formula & case & method & remark & core-level Ru 3d5/2 binding-energy shift (relative to the substrate's own line) [eV] \\
\hline
bare RuAl(110) & surface Ru atom (bonded to 6 Al and 4 Ru, and to Cl of the adsorbate; 0.1 Å above the adsorbate-free surface's top heavy atom; one of 4 alike) beside intact adsorbed ZrCl4, coverage 1.00 per nm² & RPBE ΔSCF on r2SCAN+rVV10 geometries & its lab check passed, but had no case like this & -0.08 \\